Simulation summary

1. Cs2CuMoS4 (space group #70): r²SCAN+rVV10 largest spin magnetic moment in an atom-centered sphere 0.55 μB
2. La2FeSi2 (space group #12): r²SCAN largest spin magnetic moment in an atom-centered sphere 2.61 μB
3. Ca2FePdO6 (space group #12): r²SCAN+U largest spin magnetic moment in an atom-centered sphere 3.60 μB
4. Sc6Co2Pt (space group #71): r²SCAN largest spin magnetic moment in an atom-centered sphere 0.81 μB
5. Zr5FeAu2 (space group #55): r²SCAN largest spin magnetic moment in an atom-centered sphere 0.38 μB, average spin splitting in the highest 1 eV of occupied states 0.015 eV, avg. spin splitting (CBM to CBM + 1 eV) 0.024 eV, highest degree of spin polarisation of an electric current 6 %
6. cubic perovskite GdAlO3: r²SCAN largest spin magnetic moment in an atom-centered sphere 6.94 μB [observed: GdAlO3 (Pnma): ordered moment 6.1 μB (for Gd, below 0.83 of the Néel temperature, neutron diffraction)]
7. CrFe (space group #129): r²SCAN largest spin magnetic moment in an atom-centered sphere 2.72 μB
8. Mn2Al3Si2 (space group #8): r²SCAN largest spin magnetic moment in an atom-centered sphere 0.92 μB